DFT results

Calculations on the (110) face of intermetallic Li2AgAl in F-43m, cubic (slab thickness = 11.0 Å) with PBE yield a density of states within about 0.2 eV of the Fermi level of 0.387 states/eV per atom.

With revPBE, we obtain for the (010) surface of Ti2SiGe in P-6m2 (7.0 Å film) a density of states within about 0.2 eV of the Fermi level of 1.062 states/eV per atom.

Calculations on RuPd2NiGe2 in P-4m2 with PBE yield a density of states within about 0.2 eV of the Fermi level of 0.789 states/eV per atom.

Calculations on body-centered tetragonal indium with r²SCAN yield a density of states within about 0.2 eV of the Fermi level of 0.430 states/eV per atom and a mean Fermi velocity of 15.73 10⁵ m/s.

Calculations on the (001) face of rock-salt hafnium carbide in Fm-3m, cubic (slab thickness = 11.6 Å) with rVV10 yield a density of states within about 0.2 eV of the Fermi level of 0.149 states/eV per atom.

With rev-vdW-DF2, we obtain for the (010) surface of HfRuTiN3 in Imm2 (4.1 Å film) a density of states within about 0.2 eV of the Fermi level of 0.721 states/eV per atom.

With PBEsol, we obtain for ZrTi4N5 (zirconium titanium nitride) in I4/m, tetragonal a density of states within about 0.2 eV of the Fermi level of 0.427 states/eV per atom.

With PBEsol, we obtain for the (010) face of intermetallic Cd3In in Immm, orthorhombic (slab thickness = 8.3 Å) a density of states within about 0.2 eV of the Fermi level of 0.349 states/eV per atom.